DFT-HSE06 run on m-HfO2, magnesium–silicon defect pair (Mg_Hf–Si_Hf), charge -1, spin 1/2, about C1 symmetry, nucleus: O with 1 O at 2.08 Å and 3 Hf at 2.09 to 2.15 Å, 2.08 Å from the atom with the most spin (remark: this charge is never the stable one) finished: site-projected net spin of p character (PAW sphere) = 0.379 electrons
DFT-HSE06 run on wurtzite AlN, boron–germanium defect pair (B_Al–Ge_Al), charge 0, spin 1/2, about C1 symmetry, nucleus: N with 3 Al at 1.88 to 1.90 Å and 1 Ge at 1.95 Å, 1.95 Å from the atom with the most spin (remark: this charge is never the stable one) finished: site-projected net spin of p character (PAW sphere) = 0.036 electrons
DFT-HSE06 run on monoclinic ZrO2 (space group P21/c), Pt on Zr's site, charge -1, spin 1/2, about C1 symmetry, nucleus: O with 1 Pt at 2.15 Å and 3 Zr at 2.16 to 2.39 Å, 2.15 Å from the atom with the most spin (remark: this charge is never the stable one) finished: site-projected net spin of p character (PAW sphere) = 0.007 electrons
DFT-HSE06 run on θ-Al2O3 (space group C2/m), gallium–hydrogen defect pair (Ga_Al–H_i), charge 0, spin 1/2, on the Al site with 4 O at a mean 1.77 Å, about C1 symmetry, nucleus: O with 3 Al at 1.77 to 1.88 Å, 2.22 Å from the atom with the most spin (remark: this charge is never the stable one) finished: site-projected net spin of p character (PAW sphere) = 0.031 electrons